Calculated properties

Within r2SCAN+rVV10, mercury thallium sulfide (Hg3Tl4S2) (C2/m) is found to have an EFG tensor eigenvalue Vzz for S of -3.15 ×10²¹ V/m², a ηQ(S) of 0.22, a size of the S NMR quadrupolar coupling CQ of 5.28 MHz and a position of the highest-frequency peak in the sulfur NQR spectrum of 2.66 MHz.
Within r2SCAN+U, niobium vanadium oxide (NbVO4) (P2_1/c) is found to have an EFG tensor eigenvalue Vzz for Nb of -5.15 ×10²¹ V/m², a ηQ(Nb) of 0.08, a size of the Nb NMR quadrupolar coupling CQ of 39.9 MHz, a position of the highest-frequency peak in the niobium NQR spectrum of 6.64 MHz, an EFG tensor eigenvalue Vzz for V of -7.36 ×10²¹ V/m² and a ηQ(V) of 0.21.
Within r²SCAN, Cm(SO4)F (Pnma) is found to have an EFG tensor eigenvalue Vzz for S of 1.89 ×10²¹ V/m², a ηQ(S) of 0.75, a size of the S NMR quadrupolar coupling CQ of 3.17 MHz, a position of the highest-frequency peak in the sulfur NQR spectrum of 1.73 MHz, an EFG tensor eigenvalue Vzz for F of 5.17 ×10²¹ V/m² and a ηQ(F) of 0.66.
(C4H6O2N2)(C2H2O4)·2H2O (P-1) was studied in r2SCAN+rVV10, where its EFG tensor eigenvalue Vzz for N equals -6.88 ×10²¹ V/m², its ηQ(N) equals 0.43, its size of the N NMR quadrupolar coupling CQ equals 3.40 MHz and its position of the highest-frequency peak in the nitrogen NQR spectrum equals 2.92 MHz.